Computed values

Compound & Case & Method & Remark & Bond length between adsorbate Br and surface Si [Å] & Height z (z = 0 at the top heavy atom of the adsorbate-free surface) [Å] \\
\hline
(2×1)-reconstructed Si(100) surface with one Si–OH and one Si–H per dimer, all Si–OH on the same side of the row & Br atom (bonded to Si of the surface; one of 2 alike) of reacted Br2 (split into 2 × Br (on Si)), adsorbate coverage of 0.85 per nm² & r2SCAN+rVV10 & the surface is metastable, as it has a lower form; other products may be lower & 2.25 & 0.2 \\